First-principles data

At the r2SCAN level, AlCuLiNi (#216) shows a modulus of rigidity of 50 GPa and a modulus of elasticity of 131 GPa. According to PBE, Ti3Sb (Cmcm) has a modulus of rigidity of 44 GPa and a modulus of elasticity of 117 GPa. According to r2SCAN, B20 cobalt monosilicide (without spin polarization) has a modulus of rigidity of 133 GPa and a modulus of elasticity of 337 GPa. According to PBE, PtScZn (#63) has a modulus of rigidity of 48.9 GPa and a modulus of elasticity of 129 GPa. According to r2SCAN, Ca₂HgIr₂ (#71) has a modulus of rigidity of 34 GPa and a modulus of elasticity of 90 GPa. At the r²SCAN+rVV10 level, CCl₂CsO₃Tl₃ (#6) shows a modulus of rigidity of 7 GPa and a modulus of elasticity of 19 GPa. At the r2SCAN level, NbO₂V (#166) (without spin polarization) shows a modulus of rigidity of 156 GPa and a modulus of elasticity of 392 GPa. At the PBE level, AsBe₂Ni₂ (#164) shows a modulus of rigidity of 67 GPa and a modulus of elasticity of 173 GPa.